Calculated properties

Within LC-ωPBE-D3(BJ)/SMD//B3LYP-D4, the aqueous cleavage of the Si-O bond of Si(OH)3-OC(O)CH3 (a cluster model of deposited SiO2) by water (3 further explicit waters, in pure water, associative path) (remark: this method missed its lab check; the change with temperature is unreliable; rough, as its top isn't a saddle) is found to have a log10 of the Eyring rate constant per bond (s⁻¹) in pure water at 80 °C of 5.0 and a log10 of the Eyring rate constant per bond (s⁻¹) in pure water at 160 °C of 4.9.
Within HISS, a Sn-for-Al substitution (SnAl) in alpha-alumina in R-3c (total spin moment of 1 μB in the 0 charge state and 0 μB in the -1 charge state) (remark: one charge is never the lowest (negative U); such values missed their lab check) is found to have a ΔE_rel at q = 0, initial geometry q = -1 of 1.64 eV, a Huang–Rhys factor in charge state 0, starting from the geometry of charge state -1 of 32, a 1D effective phonon energy ħΩ, charge 0, 0/-1 CCD of 45 meV, a ΔE_rel at q = -1, initial geometry q = 0 of 1.72 eV, a Huang–Rhys factor in charge state -1, starting from the geometry of charge state 0 of 35 and a 1D effective phonon energy ħΩ, charge -1, 0/-1 CCD of 43 meV.
A defect pair of a Li-for-Zn substitution and a Li-for-Zn substitution (LiZn–LiZn) in InGaZnO4 (IGZO) in P2/m (no cation disorder, net spin moment per supercell 1 μB in charge state +1 and 0 μB in charge state 0) was studied in DD-r²SCAN + one-dimensional multiphonon theory with HSE06 coupling (remark: other routes probably dominate; such values missed their lab check badly, and real capture can be far faster), where its direct multiphonon electron capture cross-section at 300 K, charge state +1 equals 3.5e-22 cm².
Within DFT-r2SCAN, GaAlAs2 (P-4m2) at a substitutional C doping level of 1.4×10²¹/cm³ (12.5% of Al positions) (ordered-alloy model without spin-orbit coupling, periodic arrangement of neutral dopant atoms, undoped bulk r2SCAN cell dimensions) (remark: not checked against measurements) is found to have a total magnetic moment per dopant of 0.32 μ_B, a magnetic moment of the carbon atom of 0.05 μ_B and a contribution of C's neighbours to the magnetic moment of 0.06 μ_B.
Within DFT-r2SCAN, O substituting for As at the As core of a 90° Shockley partial in BAs (boron arsenide) in F-43m (Burgers vector 1/6⟨112⟩, line along ⟨110⟩, glide plane (111), core structure: glide set, with the double-period reconstruction, one defect per 13.5 Å of line) (remark: this method missed its lab check in Si; the clean dislocation would itself be charged; includes the potential of a charged line, which depends on the cell) is found to have a binding energy to the dislocation, positive if they attract, Fermi level 46% of the way up the gap, charge -1 at the core and 0 in the bulk of 3.55 eV.
Within DFT-r2SCAN, a defect pair of an Al-for-Y substitution and an O self-interstitial (Al_Y–O_i) in cubic yttrium oxide in Ia-3 (C1 geometry, q = +2) is found to have a mean separation of the defect's oxygen atom from 2 neighbouring oxygen atoms of 1.457 Å, an average Al–O bond length over 3 bonds to the defect Al of 1.860 Å and a net integrated spin magnetization of 0 μ_B.
Within DFT-r2SCAN, V_Ga near the interface of Al2SiO5 with the (0001) face of GaN (depth 1.5 Å in GaN, interface 2 = N-polar (000-1) GaN meeting Al2SiO5, 4 N nearest neighbours) (remark: one site in one model; a metastable level in HSE06; the defect moves or rebonds away from this site; the same calculation in HSE06 missed its lab check) is found to have an E(+2/-1) − EV, with EV of GaN of 1.18 eV and an E(+1/0) − EV, with EV of GaN of 1.41 eV.
Within PBEsol ΔSCF on r²SCAN+rVV10 geometries, a surface Ti atom (bonded to 5 O, and to F of the adsorbate; 0.8 Å below the adsorbate-free surface's top heavy atom) beside intact adsorbed hexafluoroacetylacetone (enol) on bare TiO2 anatase (101) surface (coverage 0.86 × 10¹⁴ cm⁻²) (remark: its lab check passed, but had no case like this; its calibration, in a metal, may not carry over; at best metastable, as a reacted form is lower; less sure, as electrons probably drifted into a level that the hole pulls down; less sure for a transition metal in a compound) is found to have a Ti 2p3/2 binding energy (referenced to the vacuum level of the adsorbate-free surface, calibrated to one measured line) of 462.80 eV.
Within r²SCAN + T-matrix, Si at an interstitial site (Si_i) in zinc-blende boron phosphide (net charge +2 e) (remark: not checked against measurements) is found to have a f_res,min from the phonon scattering phase shifts, sharp or broad resonance of 6.1 THz.
V_O containing one H in amorphous In_3Hf_1Zn_2O_x was studied in HISS (remark: a learned potential made the glass; not checked against measurements; some of its traps are shallow in r2SCAN, and may ionise in a larger cell; at some sites another trap is over 1 eV lower), where its σ[ε(+1/-1)], site-to-site equals 0.41 eV and its SD of the (+1/-1) CTL over sites, with any downhill hop taken in both charge states equals 0.35 eV.
Within DD-r²SCAN, a defect pair of a C-for-Si substitution and a C-for-Si substitution (CSi–CSi) in β-silicon nitride (spin magnetic moments of 1 and 0 μB in charge states +1 and 0, respectively, metastable in charge state +1) (remark: the pair isn't bound at some charges; such barriers missed their lab check, and real ones can be far lower) is found to have a Marcus-theory energy barrier to hole capture, initial charge 0 of 0.04 eV.
Within binary-encounter-Bethe (BEB) theory on G0W0 levels//ωB97X-D3(BJ), gaseous Rh(thd)(CO)2 (name: dicarbonyl(2,2,6,6-tetramethyl-3,5-heptanedionato)rhodium) (remark: not checked against measurements) is found to have a total ionization cross section at an incident electron energy of 70 eV of 45.1 Å², a total ionization cross section at an incident electron energy of 100 eV of 44.5 Å², a total ionization cross section at an incident electron energy of 200 eV of 36.1 Å², a total ionization cross section at an incident electron energy of 500 eV of 21.6 Å² and a total ionization cross section at an incident electron energy of 1000 eV of 13.2 Å².
A vanadium-for-Zn substitution in wurtzite zinc oxide in P63mc (total spin moment of 1 μB in the +2 charge state and 2 μB in the +1 charge state) was studied in r²SCAN + one-dimensional multiphonon theory with HSE06 coupling (remark: other routes probably dominate; such values missed their lab check badly, and real capture can be far faster), where its direct nonradiative multiphonon hole capture cross section at T = 300 K, initial charge state +1 equals 1.1e-20 cm².
A defect pair of a Si-for-Ga substitution and a vacancy on the P sublattice (SiGa–VP) in 3C-gallium phosphide (charge -1, spin 1/2, about C1 symmetry, nucleus: Ga with 3 P at 2.40 to 2.55 Å and 1 Ga at 2.69 Å, 3.45 Å from the atom with the most spin) was studied in DFT-HSE06 (remark: a lower, rearranged state exists; the isotropic part lacks core polarization), where its Fermi contact term for ⁶⁹Ga equals 222 MHz and its dipolar hyperfine coupling T(⁶⁹Ga) (A∥ = A_iso + 2T) equals 6.95 MHz.
the reaction CH2NH* → CH2* + NH* on Si-terminated HfSi(210) (axes b < c < a) was studied in optB88-vdW//rev-vdW-DF2 (remark: not checked against measurements), where its energy of reaction with all species adsorbed separately equals -1.07 eV.
Within r²SCAN+rVV10, perovskite CaTiO3 with 1 Zn for Ti and 2 Ta for Ti in 8 formula units (lowest arrangement found, stress-free, space group P1, pseudocubic axes a ≤ b ≤ c) (remark: this method missed its lab check; the cell is polar, so this may be a frozen ferroelectric's response) is found to have a frequency of the soft mode polarized along a of 79 cm⁻¹, a soft-mode frequency along the b axis of 74 cm⁻¹, a frequency of the c-polarised soft phonon of 133 cm⁻¹, a soft-mode fraction of the ionic dielectric tensor component ε_ion,aa of 0.22, a soft-mode fraction of the ionic dielectric constant along b of 0.57 and a fractional soft-mode contribution to ε_ion along c of 0.09.